Calculated properties

Formula & Space group & System & Theory & Remark & Modulus of rigidity at low strain [GPa] \\
\hline
gallium phosphide (GaP) & F$\bar{4}$3m, #216 & (111)[1$\bar{1}$0] shear loading, all other σ$_{ij}$ = 0 & r2SCAN meta-GGA & - & 48 \\
rhodium silicide (RhSi) & P2$_{1}$3, #198 & B20 structure, relaxed shear on (001) along [010] & r2SCAN meta-GGA & - & 103 \\
palladium monosilicide (PdSi) & Pnma, #62 & MnP prototype, b < a < c setting, pure shear stress on (010) along [100], other strains free to relax & r2SCAN meta-GGA & - & 82 \\
equiatomic iron-cobalt (CoFe) & Pm$\bar{3}$m, #221 & (110)[001] shear loading, all other σ$_{ij}$ = 0 & DFT (PBEsol) & - & 146 \\
TiB2 & P6/mmm & AlB2-type structure, in shear on (0001) along [2-1-10], other stresses relaxed & r2SCAN meta-GGA & - & 266 \\
HfB2 & P6/mmm & AlB2-type structure, in shear on (0001) along [2-1-10], other stresses relaxed & r2SCAN meta-GGA & - & 273 \\
zirconium disulfide (ZrS$_{2}$) & P$\bar{3}$m1, #164 & 1T polytype, shearing of (0001) planes in the [2$\bar{1}$$\bar{1}$0] direction, other stresses allowed to relax & r2SCAN+rVV10 & the indices depend on the axes' setting, which may be turned 180° about c from the usual one & 10 \\
hafnium disilicide (HfSi$_{2}$) & Cmcm, #63 & C49, cell axes c < a < b, shear loading in the (100)[001] system with the other stress components held at zero & r2SCAN meta-GGA & - & 129 \\